Calculated properties

Q: What does r²SCAN give for Ni2 Se1 Te2(001) surface (P$\bar{1}$, No. 2) (d$_{slab}$ = 14.9 Å)?
A: The WF is 4.79 eV.

Q: What does r²SCAN give for Ag2 B2 S3 Se1 (C2, No. 5)?
A: The unit cell dimension a is 10.05 Å, the length of lattice vector b is 5.469 Å and the c lattice constant is 5.695 Å.

Task: estimate the rev-vdW-DF2 result for Lu on the Sc site ($\mathrm{Lu_{Sc}}$) (site 1 of 2) in In3 N7 Sc4 (R3, No. 146) (6.25% Lu doping).
Answer: computed maximum gap around the Fermi energy 1.791 eV and computed occupied-unoccupied gap 1.791 eV

Q: What does HSE06 give for a (001) film of Fe2Pt (about 11 Å thick, with Cu for the outermost Fe) (remark: doubtful)?
A: The WF is 4.56 eV.